Computed values

free-standing ZrO2 slab (parent phase: tetragonal P42/nmc, orientation: (101), cation layers: 5), H2O adsorbed on both surfaces at 6 per 45 Å² each, indexed to lattice parameters 3.6, 3.6 and 5.2 Å by r2SCAN+rVV10 (remark: not checked against measurements) -> mean cation–O bond length for 3-coordinate O at the surface 2.09 Å, average Bader charge on surface O atoms bonded to 3 cations -1.29 e, mean cation–O bond length for 4-coordinate O at the surface 2.25 Å, average Bader charge on surface O atoms bonded to 4 cations -1.33 e, average M–OH bond length for surface OH coordinated to 1 cation 2.13 Å, net Bader charge averaged over surface OH units each bonded to 1 metal ion -0.69 e